According to N12, Rh₅Ta (space group P6̄2m, hexagonal) has an average volume per atom of 14.2 A^3/atom.
According to LDA, Sr4PbS5 (space group I4/mmm) has an average volume per atom of 25.5 A^3/atom.